{"formula": "Be4SO3", "sg": "Amm2", "xc": "DFT (LDA)", "calculated lowest direct band-gap energy E_dir [eV]": 2.826}
{"formula": "In2Sc3P4N", "sg": "Cm, no. 8", "xc": "DFT-r2SCAN", "average DOS within approximately ±0.4 eV of the Fermi level [states/eV per atom]": 0.162}
{"formula": "BaMgS2O8", "sg": "R-3, no. 148", "xc": "DFT-r2SCAN", "cell length a [Å]": 4.903, "cell length c [Å]": 21.96, "density [g/cc]": 3.854, "mean NN distance [Å]": 1.645, "min. Ba–1NN distance [Å]": 2.873, "largest Ba–ligand distance in the first coordination shell [Å]": 3.052}
{"formula": "Fr2SbIBr4", "sg": "I4mm, no. 107", "xc": "r2SCAN+SOC", "atomic volume [Å³ per atom]": 45.2}
{"formula": "SrCdO2", "sg": "P4/mmm, no. 123", "xc": "MS-B86bl", "atomic volume [Å³ per atom]": 15.7}
{"formula": "BaZrSe2", "sg": "P63/mmc", "xc": "DFT-r2SCAN", "average DOS within approximately ±0.2 eV of the Fermi level [states/eV per atom]": 0.662}
{"formula": "CsTl2BiF6", "sg": "R3", "xc": "DFT-r2SCAN", "hole effective mass m_h* harmonically averaged over directions [m_0]": 2.388}
{"formula": "WCu3", "sg": "Pm-3m, no. 221", "case": "at the lattice parameters of WRu3", "xc": "DFT-HSE06", "calculated VBM–CBM gap [eV]": 0.00}